| Formula | Space group | System | Method | Remark | Result | lab value |
|---|---|---|---|---|---|---|
| α-Ga2O3 | R-3c | (0001) surface, 9.1 Å film | PBE0@PBE | - | calculated electronic band gap 5.0 eV | bulk Ga2O3 (α, corundum, R-3c): band gap = 5.1 eV |
| TaNb2VO8 | P-1, triclinic | - | CHGNet 0.3.0 (machine-learned potential) | - | Hill shear modulus 43.07 GPa; isotropic Young's modulus in the Voigt–Reuss–Hill (VRH) scheme 118.2 GPa; highest Gamma-point phonon wavenumber of the calculated cell 629.6 cm⁻¹; Poisson's ratio (Voigt–Reuss–Hill average) 0.372; polycrystalline longitudinal sound velocity 5.840 km s⁻¹; polycrystalline transverse sound velocity 2.633 km s⁻¹ | - |
| CoPd | P-3m1 | - | vdW-DF2 | - | total magnetic moment per atom 1.0 Bohr magnetons per atom | CoPd (Fm-3m): saturation moment per atom = 1.16 μB (extrapolated to 0 K and infinite field, magnetic induction) |
| rock-salt PbTe | Fm-3m, cubic | neutral native Te interstitial (Te_i), tellurium-rich, 32 atoms/cell | DFT (PBE) | doubtful: it includes the strain energy of another functional's geometry | ΔEf 2.8 eV | - |
| (11-20) Ag2Cu2Al surface | R3m, rhombohedral | 4.2-Å-thick slab | DFT (PBEsol) | - | avg. NN distance rNN 2.522 Å; film thickness t from the outermost nuclear positions 2.921 Å; shortest interatomic distance 2.317 Å | - |
| (110) MnCoPdNi surface | Pmm2, orthorhombic | 8.5-Å-thick slab | BLYP | - | total magnetic moment per atom 1.6 Bohr magnetons per atom | - |
| (010) ZrHfO4 surface | Pmmn, orthorhombic | 7.1-Å-thick slab | HSE06@PBE | - | EA 1.6 eV | - |
| Al5PAs4 | R3m, rhombohedral | neutral As-site vacancy (VAs) (site 1 of 4), 40-atom supercell | DFT-LDA | doubtful: the moment doesn't fit the electron count, so bands are partly filled on this k-mesh | cell spin magnetic moment 0.739 μ_B; largest local magnetic moment (spin contribution) 0.162 μ_B | - |
| K2S | Fm-3m | (111) surface, 4.3 Å film | LAK | - | EA 1.1 eV | - |
| IrNiGeSi | Pmm2, orthorhombic | - | DFT (PBEsol) | without LO-TO splitting | top zone-centre optical mode 339 cm⁻¹ | - |
| Hf3W3C5 | Cm | neutral W vacancy (site 2 of 2), 33-atom cell | r²SCAN+SOC | - | mean density of states in a window of roughly ±0.4 eV centred on EF 0.298 states/eV per atom | - |
| SnGeSe4 | - | sheet | DFT (PBEsol) | doubtful: the gap is so narrow that the bands may be inverted | conduction-band effective mass 0.35 m_e | - |